regular Si-Si bond + 2 H, near the SiO2/Si0.5Ge0.5(001) interface (Si0.5Ge0.5 strained to Si) (1.6 angstroms inside the Si0.5Ge0.5 from interface 1) was studied in HSE06 (remark: one site in one model; one charge is only metastable; the passivant doesn't stay bonded at the defect; includes a wider rearrangement of the stack; its depth differs with its charge; this method missed its lab check), where its +2/0 trap level above the Si0.5Ge0.5 valence band edge equals -1.12 eV.